Calculations on monoclinic Sr<sub>4</sub>P<sub>2</sub>ClBr in P2/m with GGA-PBEsol (remark: doubtful) yield a mean electron effective mass of 0.43 m_e.
Calculations on monoclinic Bi<sub>3</sub>AsS<sub>3</sub>Te<sub>3</sub> in Pm with r²SCAN+D3(BJ)-ATM yield a mean electron effective mass of 0.35 m_e.
Calculations on monoclinic K<sub>2</sub>HgBrCl<sub>3</sub> in Cm with GGA-PBEsol yield a mean electron effective mass of 0.42 m_e.
Calculations on monoclinic Tl<sub>2</sub>PbI<sub>4</sub> in C2/m with GGA-PBEsol yield a mean electron effective mass of 0.22 m_e.
With r²SCAN, we obtain for Ra3Sr3SO5 in Cm a mean electron effective mass of 0.65 m_e.
With GGA-PBEsol, we obtain for monoclinic SnZnSe<sub>2</sub> in Cm a mean electron effective mass of 0.72 m_e.
Calculations on trigonal SrAg<sub>2</sub>Se<sub>2</sub> in P-3m1 with HISS+SOC yield a mean electron effective mass of 0.16 m_e.
With GGA-PBEsol, we obtain for tetragonal Na<sub>2</sub>AgAsSe<sub>4</sub> in I-4 (remark: doubtful) a mean electron effective mass of 0.24 m_e.
Calculations on cubic Pb<sub>7</sub>SnS<sub>8</sub> in Fm-3m with r²SCAN (remark: doubtful: the gap is so narrow that the bands may be inverted) yield a mean electron effective mass of 0.14 m_e.
Calculations on tetragonal CuHg<sub>2</sub>AlSe<sub>4</sub> in I-42m with HSE yield a mean electron effective mass of 0.09 m_e.
Calculations on trigonal CsLiCdO<sub>2</sub> in P3m1 with GGA-PBEsol yield a mean electron effective mass of 0.28 m_e.
Calculations on rhombohedral Sc<sub>3</sub>In<sub>3</sub>AlN<sub>7</sub> in R3m with MGGAC yield a mean electron effective mass of 0.56 m_e.
With GGA-PBEsol, we obtain for Ca2ScTaO6 in P4/mmm a mean electron effective mass of 0.57 m_e.
Calculations on tetragonal Al<sub>4</sub>PAs<sub>2</sub>Sb in P-42m with vdW-DF3-opt2 yield a mean electron effective mass of 0.18 m_e.
Calculations on monoclinic Na<sub>2</sub>Al<sub>2</sub>S<sub>3</sub>Te in C2 with r²SCAN yield a mean electron effective mass of 0.32 m_e.
Calculations on trigonal Ba<sub>2</sub>CaTe<sub>3</sub> in P-3m1 with r²SCAN yield a mean electron effective mass of 0.38 m_e.